Computed values

Within HSE, the Cr_Zr defect in monoclinic zirconium dioxide in #14 (charge +1, spin 1/2, about C1 symmetry, nucleus: O with 1 Cr at 2.04 Å and 3 Zr at 2.19 to 2.34 Å, 2.04 Å from the atom with the most spin) is found to have a ¹⁷O A-tensor eigenvalue of smallest magnitude of 1.13 MHz, an oxygen-17 hyperfine interaction tensor eigenvalue with the middle absolute value of -7.04 MHz, a largest-magnitude principal value of the ¹⁷O hyperfine tensor of 9.66 MHz and a core-polarization contribution to the ¹⁷O isotropic hyperfine coupling constant of -1.37 MHz. The La_Hf-Ta_Hf associate in HfZrO₄ (HZO) in #7 (polar orthorhombic phase, Hf and Zr in alternate (001) planes, charge -1, spin 1/2, about C1 symmetry, nucleus: O with 1 Hf at 2.12 Å, 2 Zr at 2.15 to 2.23 Å and 1 Ta at 2.23 Å, 2.23 Å from the atom with the most spin) was studied in HSE, where its ¹⁷O A-tensor eigenvalue of smallest magnitude equals 2.84 MHz, its oxygen-17 hyperfine interaction tensor eigenvalue with the middle absolute value equals 3.78 MHz, its largest-magnitude principal value of the ¹⁷O hyperfine tensor equals -6.57 MHz and its core-polarization contribution to the ¹⁷O isotropic hyperfine coupling constant equals 1.59 MHz. The Sr_La-Hᵢ associate in hexagonal lanthana (charge -1, spin 1/2, about Cs symmetry, nucleus: O with 3 La at 2.32 to 2.41 Å, 1 Sr at 2.44 Å and 1 H at 2.47 Å, 2.47 Å from the atom with the most spin, mean of 2 alike) was studied in HSE (remark: this charge is never the stable one), where its ¹⁷O A-tensor eigenvalue of smallest magnitude equals -2.65 MHz, its oxygen-17 hyperfine interaction tensor eigenvalue with the middle absolute value equals -2.77 MHz, its largest-magnitude principal value of the ¹⁷O hyperfine tensor equals -34.1 MHz and its core-polarization contribution to the ¹⁷O isotropic hyperfine coupling constant equals 8.97 MHz. The Al_Hf-F_O associate in ferroelectric orthorhombic hafnia (charge +1, spin 1/2, on the O site with 3 Hf at a mean 2.10 Å, about C1 symmetry, nucleus: O with 1 Al at 1.89 Å and 2 Hf at 2.30 to 2.55 Å, with the most spin) was studied in HSE (remark: a lower, rearranged state exists; the electron may be partly the host's own), where its ¹⁷O A-tensor eigenvalue of smallest magnitude equals 52.8 MHz, its oxygen-17 hyperfine interaction tensor eigenvalue with the middle absolute value equals 53.4 MHz, its largest-magnitude principal value of the ¹⁷O hyperfine tensor equals -264 MHz and its core-polarization contribution to the ¹⁷O isotropic hyperfine coupling constant equals 90.8 MHz. Within HSE, the Re_Al defect in alpha-aluminum oxide (charge +1, spin 3/2, about C3 symmetry, nucleus: O with 3 Al at 1.86 to 2.01 Å and 1 Re at 1.98 Å, 1.98 Å from the atom with the most spin, mean of 3 alike) is found to have a ¹⁷O A-tensor eigenvalue of smallest magnitude of -3.60 MHz, an oxygen-17 hyperfine interaction tensor eigenvalue with the middle absolute value of 4.87 MHz, a largest-magnitude principal value of the ¹⁷O hyperfine tensor of -6.41 MHz and a core-polarization contribution to the ¹⁷O isotropic hyperfine coupling constant of 3.59 MHz. Co on Ga's site in InGaZnO4 in P2/m (Ga and Zn ordered in rows, charge -1, spin 3/2, about Cs symmetry, nucleus: O with 1 Ga at 1.85 Å, 2 Zn at 1.95 to 2.19 Å and 1 Co at 2.02 Å, 2.02 Å from the atom with the most spin, mean of 2 alike) was studied in HSE, where its ¹⁷O A-tensor eigenvalue of smallest magnitude equals -10.2 MHz, its oxygen-17 hyperfine interaction tensor eigenvalue with the middle absolute value equals -11.5 MHz, its largest-magnitude principal value of the ¹⁷O hyperfine tensor equals -17.3 MHz and its core-polarization contribution to the ¹⁷O isotropic hyperfine coupling constant equals 1.59 MHz. Within HSE, the La_Zr-V_O associate in zircon (ZrSiO₄) (charge +2, spin 1/2, about C1 symmetry, nucleus: O with 1 Si at 1.65 Å and 2 Zr at 2.12 to 2.88 Å, with the most spin) (remark: the defect's images may have set the spin's place) is found to have a ¹⁷O A-tensor eigenvalue of smallest magnitude of 38.4 MHz, an oxygen-17 hyperfine interaction tensor eigenvalue with the middle absolute value of 39.4 MHz, a largest-magnitude principal value of the ¹⁷O hyperfine tensor of -244 MHz and a core-polarization contribution to the ¹⁷O isotropic hyperfine coupling constant of 79.7 MHz. Ni on Sn's site in rutile SnO2 in P42/mnm (charge -2, spin 1, about D2h symmetry, nucleus: O with 2 Sn at 1.99 to 2.01 Å and 1 Ni at 2.09 Å, 2.09 Å from the atom with the most spin, mean of 4 alike) was studied in HSE, where its ¹⁷O A-tensor eigenvalue of smallest magnitude equals -18.7 MHz, its oxygen-17 hyperfine interaction tensor eigenvalue with the middle absolute value equals -18.9 MHz, its largest-magnitude principal value of the ¹⁷O hyperfine tensor equals -29.7 MHz and its core-polarization contribution to the ¹⁷O isotropic hyperfine coupling constant equals 1.98 MHz. Mg on Ti's site next to Mg on Ti's site in rutile TiO2 in P42/mnm (charge -1, spin 1/2, about C1 symmetry, nucleus: O with 1 O at 1.32 Å, 1 Mg at 2.07 Å and 1 Ti at 2.16 Å, with the most spin) was studied in HSE (remark: this charge is never the stable one), where its ¹⁷O A-tensor eigenvalue of smallest magnitude equals 36.9 MHz, its oxygen-17 hyperfine interaction tensor eigenvalue with the middle absolute value equals 40.9 MHz, its largest-magnitude principal value of the ¹⁷O hyperfine tensor equals -212 MHz and its core-polarization contribution to the ¹⁷O isotropic hyperfine coupling constant equals 69.2 MHz. Within HSE, the F_O-F_O associate in alpha-quartz germania in #152 (charge -1, spin 1/2, about C1 symmetry, nucleus: O with 2 Ge at 1.72 to 1.81 Å, 3.96 Å from the atom with the most spin) (remark: this charge is never the stable one) is found to have a ¹⁷O A-tensor eigenvalue of smallest magnitude of -89.5 MHz, an oxygen-17 hyperfine interaction tensor eigenvalue with the middle absolute value of -89.7 MHz, a largest-magnitude principal value of the ¹⁷O hyperfine tensor of -115 MHz and a core-polarization contribution to the ¹⁷O isotropic hyperfine coupling constant of 5.13 MHz. The Cu_Hf defect in HfSiO₄ (hafnium orthosilicate) in #141 (charge 0, spin 3/2, about Cs symmetry, nucleus: O with 1 Si at 1.64 Å, 1 Cu at 2.02 Å and 1 Hf at 2.27 Å, 2.02 Å from the atom with the most spin) was studied in HSE (remark: a lower, rearranged state exists; the ground state is unsure), where its ¹⁷O A-tensor eigenvalue of smallest magnitude equals -18.0 MHz, its oxygen-17 hyperfine interaction tensor eigenvalue with the middle absolute value equals -21.7 MHz, its largest-magnitude principal value of the ¹⁷O hyperfine tensor equals -35.7 MHz and its core-polarization contribution to the ¹⁷O isotropic hyperfine coupling constant equals 5.39 MHz. Zr on Ga's site next to interstitial O in beta-Ga2O3 in C2/m (charge 0, spin 1/2, on the Ga site with 6 O at a mean 2.00 Å, about C1 symmetry, nucleus: O with 3 Ga at 1.84 to 1.94 Å, 2.19 Å from the atom with the most spin) was studied in HSE (remark: this charge is never the stable one), where its ¹⁷O A-tensor eigenvalue of smallest magnitude equals -22.5 MHz, its oxygen-17 hyperfine interaction tensor eigenvalue with the middle absolute value equals -23.1 MHz, its largest-magnitude principal value of the ¹⁷O hyperfine tensor equals -91.0 MHz and its core-polarization contribution to the ¹⁷O isotropic hyperfine coupling constant equals 18.9 MHz. The N_O-N_O associate in Si₂N₂O (disilicon dinitride oxide) in #36 (charge +1, spin 1/2, about Cs symmetry, nucleus: O with 2 Si at 1.62 Å, 4.01 Å from the atom with the most spin) was studied in HSE, where its ¹⁷O A-tensor eigenvalue of smallest magnitude equals -0.01 MHz, its oxygen-17 hyperfine interaction tensor eigenvalue with the middle absolute value equals 0.02 MHz, its largest-magnitude principal value of the ¹⁷O hyperfine tensor equals -1.94 MHz and its core-polarization contribution to the ¹⁷O isotropic hyperfine coupling constant equals 0.36 MHz. The Ga_Si-Ga_Si associate in alpha-quartz silicon dioxide in #154 (charge -1, spin 1/2, about C1 symmetry, nucleus: O with 1 Si at 1.59 Å and 1 Ga at 1.78 Å, 2.84 Å from the atom with the most spin) was studied in HSE, where its ¹⁷O A-tensor eigenvalue of smallest magnitude equals -1.30 MHz, its oxygen-17 hyperfine interaction tensor eigenvalue with the middle absolute value equals -1.36 MHz, its largest-magnitude principal value of the ¹⁷O hyperfine tensor equals -12.7 MHz and its core-polarization contribution to the ¹⁷O isotropic hyperfine coupling constant equals 2.80 MHz.